Simulation summary

monoclinic HfO2 [P21/c], interstitial Ni, charge +3, spin 1/2, about C1 symmetry, nucleus: O with 1 Ni at 1.83 Å and 3 Hf at 2.18 to 2.22 Å, 1.83 Å from the atom with the most spin, the lower in isotropic coupling's size of 2 such by r2SCAN on HSE06 geometries → quadrupole coupling eQVzz/h of ¹⁷O -6.01 MHz, net spin on the atom (in its Voronoi cell) -0.013 electrons